Simulation summary

| compound | symmetry | method | result |
|---|---|---|---|
| WRu5Si4 | P4/mmm | DFT-PBEsol | C44 92.54 GPa; VRH Poisson's ratio 0.313; vL (polycrystal) 6.599 km/s; transverse sound velocity vt of the polycrystalline aggregate 3.443 km/s; ΘD (elastic) 491.3 K |
| LiAgCl2 | I-42d | SevenNet-l3i5+D3(BJ) (machine-learned potential) | C44 2.50 GPa; VRH Poisson's ratio 0.452; vL (polycrystal) 2.998 km/s; transverse sound velocity vt of the polycrystalline aggregate 0.892 km/s; ΘD (elastic) 107.3 K |
| Ca3SeC3 | P-6m2 | PET-MAD-S 1.6+D3(BJ) (machine-learned potential) | C44 37.75 GPa; VRH Poisson's ratio 0.258; vL (polycrystal) 6.173 km/s; transverse sound velocity vt of the polycrystalline aggregate 3.526 km/s; ΘD (elastic) 439.8 K |
| CaScCu2Ge2 | P-3m1 | MACE-MPA-0 (machine-learned potential) | C44 35.53 GPa; VRH Poisson's ratio 0.228; vL (polycrystal) 4.892 km/s; transverse sound velocity vt of the polycrystalline aggregate 2.905 km/s; ΘD (elastic) 361.4 K |
| Al4PAsSb2 | R3m | PET-OMat-S+D3(BJ) (machine-learned potential) | C44 28.78 GPa; VRH Poisson's ratio 0.283; empirically estimated Vickers hardness 4.836 GPa; vL (polycrystal) 5.293 km/s; transverse sound velocity vt of the polycrystalline aggregate 2.911 km/s; ΘD (elastic) 329.9 K |
| Hg6ZnS2Se5 | R3m | DFT-PBEsol | C44 13.81 GPa; VRH Poisson's ratio 0.370; vL (polycrystal) 3.150 km/s; transverse sound velocity vt of the polycrystalline aggregate 1.431 km/s; ΘD (elastic) 160.4 K |
| HgCd3S2Se2 | R3m | DFT-PBEsol | C44 13.74 GPa; VRH Poisson's ratio 0.370; vL (polycrystal) 3.602 km/s; transverse sound velocity vt of the polycrystalline aggregate 1.635 km/s; ΘD (elastic) 183.9 K |
| Ga5As4Sb | I-4m2 | GFN1-xTB (tight binding) | C44 32.30 GPa; VRH Poisson's ratio 0.299; empirically estimated Vickers hardness 3.941 GPa; vL (polycrystal) 4.221 km/s; transverse sound velocity vt of the polycrystalline aggregate 2.261 km/s; ΘD (elastic) 256.9 K |
| AgNbMoAl | P4mm | MACE-MPA-0 (machine-learned potential) | C44 50.24 GPa; VRH Poisson's ratio 0.318; vL (polycrystal) 4.590 km/s; transverse sound velocity vt of the polycrystalline aggregate 2.370 km/s; ΘD (elastic) 306.9 K |
| Ba4As2BrI | R-3m | SevenNet-0 (machine-learned potential) | C44 12.56 GPa; VRH Poisson's ratio 0.286; vL (polycrystal) 2.924 km/s; transverse sound velocity vt of the polycrystalline aggregate 1.602 km/s; ΘD (elastic) 154.1 K |
| Si9C | R3m | SevenNet-l3i5 (machine-learned potential) | C44 47.56 GPa; VRH Poisson's ratio 0.287; empirically estimated Vickers hardness 7.014 GPa; vL (polycrystal) 8.079 km/s; transverse sound velocity vt of the polycrystalline aggregate 4.415 km/s; ΘD (elastic) 554.8 K |
| NaMg2InSe4 | I-42m | PET-OMAD-S (machine-learned potential) | C44 15.85 GPa; VRH Poisson's ratio 0.380; vL (polycrystal) 3.726 km/s; transverse sound velocity vt of the polycrystalline aggregate 1.637 km/s; ΘD (elastic) 181.0 K |
| Ga7As4Sb3 | R3m | DFT-PBEsol | C44 32.01 GPa; VRH Poisson's ratio 0.256; empirically estimated Vickers hardness 5.234 GPa; vL (polycrystal) 4.411 km/s; transverse sound velocity vt of the polycrystalline aggregate 2.526 km/s; ΘD (elastic) 285.1 K |
| MgCd3SSe3 | R3m | PET-OMat-S (machine-learned potential) | C44 13.65 GPa; VRH Poisson's ratio 0.348; vL (polycrystal) 3.811 km/s; transverse sound velocity vt of the polycrystalline aggregate 1.841 km/s; ΘD (elastic) 202.4 K |
| NiAg8 | I4/mmm | EAM (force field) | C44 53.03 GPa; VRH Poisson's ratio 0.358; vL (polycrystal) 3.926 km/s; transverse sound velocity vt of the polycrystalline aggregate 1.848 km/s; ΘD (elastic) 243.0 K |
| Cs5AgO2Te | P4/mmm | PET-OMat-S (machine-learned potential) | C44 4.33 GPa; VRH Poisson's ratio 0.325; vL (polycrystal) 2.435 km/s; transverse sound velocity vt of the polycrystalline aggregate 1.240 km/s; ΘD (elastic) 120.2 K |